Calculated properties

Compound; Case; Functional; Remark; Isotropic ¹³C hyperfine coupling a [MHz]; Axial ¹³C hyperfine coupling b (A∥ = a + 2b) [MHz]
4H-SiC; C interstitial, 4H polytype, charge -1, spin 1/2, about Cs symmetry, nucleus: C with 4 Si at 1.82 to 1.92 Å, 3.7 Å from the atom with the most spin, mean of 2 alike; r2SCAN on HSE06 geometries; in a test radical the isotropic part was over 25% off the all-electron value; 10.9; 2.01